{"compound": "copper", "space_group": "R3̄m", "system": "(101̄1) facet, Cu termination above Cu and Cu", "method": "DFT-r2SCAN", "workfunction [eV]": 4.76, "observed": "Cu (Fm-3m): work function = 4.7 eV (approximate value, photoelectric)"}
{"compound": "La₄GeSe₃", "space_group": "I4/mmm", "system": "(001) facet, La₂GeSe termination above La₂Se₂", "method": "r2SCAN+rVV10", "workfunction [eV]": 2.94}
{"compound": "CaNb₃O₈", "space_group": "Cm", "system": "(001) facet, 2 O termination above CaNbO", "method": "DFT-r2SCAN", "workfunction [eV]": 4.63}
{"compound": "Ni₅Pt₆", "space_group": "P1", "system": "(2̄11) facet, Ni₅Pt₆ termination above Ni₅Pt₆", "method": "DFT-r2SCAN", "workfunction [eV]": 5.10}
{"compound": "Mn₆Ge₂B", "space_group": "P6̄2m", "system": "(0001) facet, Mn₃Ge₂ termination above Mn₃B", "method": "DFT-r2SCAN", "workfunction [eV]": 4.27}
{"compound": "Ni₇Si₈", "space_group": "P2/m", "system": "(101̄) facet, Ni termination above Ni₂Si₂", "method": "DFT-r2SCAN", "workfunction [eV]": 4.41}
{"compound": "SrNiGe2", "space_group": "Cmcm", "system": "(110) surface, ending in Sr over Ge", "method": "DFT-r2SCAN", "workfunction [eV]": 2.72}
{"compound": "HgGeTe", "space_group": "P3m1", "system": "(101̄0) facet, half a plane of Ge termination above Te", "method": "r2SCAN+rVV10", "workfunction [eV]": 4.73}
{"compound": "NiTiVS4", "space_group": "Imma", "system": "(110) surface, ending in TiVS4 over Ni", "method": "DFT-r2SCAN", "workfunction [eV]": 5.38}
{"compound": "Li₄Ba", "space_group": "P6₃/mmc", "system": "(0001) facet, 3 Li termination above Li", "method": "DFT-r2SCAN", "workfunction [eV]": 2.90}
{"compound": "Sc₅SbTe₅", "space_group": "C2/m", "system": "(001) facet, Te termination above ScTe", "method": "r2SCAN+rVV10", "workfunction [eV]": 4.95}
{"compound": "Ru2CrSn", "space_group": "Fm-3m", "system": "(111) surface, ending in half a plane of Ru over Sn", "method": "DFT-r2SCAN", "workfunction [eV]": 4.25}